First-principles data

## Al3Ti in I4/mmm, randomly placed Ti atoms on Al sites, D022 structure, 12.0 per 100 lattice sites, or 16% of the Al sites, begun with parallel moments
PBEsol results
remark: from only two cells; relaxed without spin
shortest distance from Ti to the nearest Ti: 2.71 Å
shortest distance from Ti to the nearest Al: 2.66 Å
shortest distance from Al to the nearest Al: 2.67 Å